Mn5MoSi2 [P-4m2, No. 115] by DFT (r2SCAN) (remark: doubtful) => reflectance at 589 nm 59.12 %, refractive index at 589 nm 3.660, k (589 nm) 3.754, refractive index at 193 nm 1.619, k (193 nm) 2.154
PdCu5P [P4/mmm] by DFT (r2SCAN) => reflectance at 589 nm 63.94 %, refractive index at 589 nm 2.184, k (589 nm) 3.753, refractive index at 193 nm 1.370, k (193 nm) 1.558
SrCu3O4 [Pm-3n, No. 223] by BEEF-vdW => reflectance at 589 nm 24.39 %, refractive index at 589 nm 1.918, k (589 nm) 1.277, refractive index at 193 nm 1.387, k (193 nm) 0.994
rock-salt tin(II) telluride [Fm-3m, No. 225], +1.5% [111] uniaxial strain, lateral dimensions fixed by DFT (PBEsol) => reflectance at 589 nm 72.94 %, refractive index at 589 nm 3.208, k (589 nm) 5.452, refractive index at 193 nm 1.474, k (193 nm) 2.122; vs expt.: unstrained SnTe (rock salt, Fm-3m): refractive index 6.5 (300 K)
ordered Ga2Te0.5Se2.5 [C2, No. 5] by DFT (r2SCAN) => reflectance at 589 nm 44.90 %, refractive index at 589 nm 4.504, k (589 nm) 1.550, refractive index at 193 nm 1.669, k (193 nm) 2.461
MoCo4Cu [I422, No. 97] by DFT (r2SCAN) => reflectance at 589 nm 60.41 %, refractive index at 193 nm 1.253
PdO2F5 [P1, No. 1], under an applied pressure of 1.5 GPa by rev-vdW-DF2 => reflectance at 589 nm 30.49 %, refractive index at 193 nm 0.198, k (193 nm) 0.876
silicon carbide [P3m1, No. 156] by HSE06+BSE => reflectance at 589 nm 21.10 %, refractive index at 589 nm 2.700; vs expt.: SiC (phase not stated): refractive index 2.65 (powder)
CuSnAgIn [Pmm2, No. 25] by DFT (PBEsol) (remark: doubtful) => reflectance at 589 nm 80.94 %, refractive index at 589 nm 1.582, refractive index at 193 nm 0.657
post-perovskite magnesium metasilicate, (001) in-plane biaxial strain of -3% by DFT (r2SCAN) => reflectance at 589 nm 7.429 %, refractive index at 589 nm 1.749, k (589 nm) 0.000, refractive index at 193 nm 1.915, k (193 nm) 0.001; vs expt.: unstrained MgSiO3 (phase not stated): refractive index 1.65 (at 589 nm)
Pt3TeSSe4 [P3m1, No. 156] by r2SCAN+D3(BJ) => reflectance at 589 nm 49.42 %, refractive index at 589 nm 3.768, k (589 nm) 2.658, refractive index at 193 nm 1.901, k (193 nm) 1.713
Pt2S2SeTe [P21/m, No. 11] by BEEF-vdW => reflectance at 589 nm 54.28 %, refractive index at 589 nm 3.844, k (589 nm) 3.189, refractive index at 193 nm 1.841, k (193 nm) 1.661
Y2Ni4InSi3 [P-4m2] by DFT (PBEsol) => reflectance at 589 nm 47.52 %, refractive index at 589 nm 2.571, k (589 nm) 2.616, refractive index at 193 nm 1.686, k (193 nm) 2.319
Ni7AuIn4 [P-6m2] by DFT (r2SCAN) => reflectance at 589 nm 47.11 %, refractive index at 589 nm 2.324, k (589 nm) 2.555, refractive index at 193 nm 1.365, k (193 nm) 2.167
KRuBi2O6 [R3], -2.4% biaxial strain in the (0001) plane by DFT (r2SCAN) (remark: doubtful) => reflectance at 589 nm 25.26 %, refractive index at 589 nm 2.472, k (589 nm) 1.084, refractive index at 193 nm 1.904, k (193 nm) 1.601
Pd5AgP [P4/mmm, No. 123] by DFT (r2SCAN) => reflectance at 589 nm 56.52 %, refractive index at 589 nm 2.535, k (589 nm) 3.290, k (193 nm) 1.388
Ti2Co3Ni2Al3 [P4mm, No. 99] by DFT (PBEsol) (remark: doubtful: the run may have ended in a false, metastable or unconverged electronic or spin state) => reflectance at 589 nm 50.30 %, refractive index at 589 nm 3.126, k (589 nm) 2.852
Ti4TaGe5 [P4/mmm, No. 123] by DFT (PBEsol) => reflectance at 589 nm 65.20 %, refractive index at 589 nm 2.523, k (589 nm) 4.073, k (193 nm) 2.842
GeOTe [P21/m, No. 11] by r2SCAN+rVV10 => reflectance at 589 nm 35.74 %, refractive index at 589 nm 2.538, k (589 nm) 1.812, refractive index at 193 nm 1.609, k (193 nm) 1.698
SrMg2Pd [Cmcm] by DFT (r2SCAN) => reflectance at 589 nm 65.62 %, refractive index at 589 nm 1.313, k (589 nm) 3.151, refractive index at 193 nm 0.695, k (193 nm) 1.126
phosphorus [P42/mnm, No. 136] by rev-vdW-DF2 => reflectance at 589 nm 69.49 %, refractive index at 589 nm 3.287, k (589 nm) 4.971, refractive index at 193 nm 0.893, k (193 nm) 2.324; vs expt.: P (white, I-43m): refractive index 2.144 (at 589 nm, 298 K)
Sc2MnNi2 [Immm, No. 71] by DFT (r2SCAN) (remark: not the ground state) => reflectance at 589 nm 51.23 %, refractive index at 589 nm 3.033, k (589 nm) 2.935, refractive index at 193 nm 0.990, k (193 nm) 1.876
GePb5C5Sn [Pmm2, No. 25] by TM => reflectance at 589 nm 39.16 %, k (589 nm) 1.657, refractive index at 193 nm 1.441, k (193 nm) 2.233
Ni5CdAs [P4/mmm] by DFT (r2SCAN) => reflectance at 589 nm 60.88 %, refractive index at 589 nm 2.390, k (589 nm) 3.599, refractive index at 193 nm 1.472, k (193 nm) 1.840